Computed values

compound & space group & system & method & remark & κph (T = 300 K, n_def = 1 × 10¹⁷ cm⁻³) [W m⁻¹ K⁻¹] & phonon thermal conductivity at room temperature and a defect density of 1 × 10¹⁸ cm⁻³ [W m⁻¹ K⁻¹] & 300 K lattice thermal conductivity at a defect density of 1E19 cm-3 [W m⁻¹ K⁻¹] & κph (T = 300 K, N_def = 1 × 10²⁰ cm⁻³) [W m⁻¹ K⁻¹] \\
\hline
cubic BN & F-43m & interstitial Mo atom, neutral & PBEsol (partly with r2SCAN force constants) + T-matrix and Boltzmann transport & the same calculation in r2SCAN missed its lab check; from a small supercell, whose images affect the defect strongly & 858 & 785 & 502 & 169 \\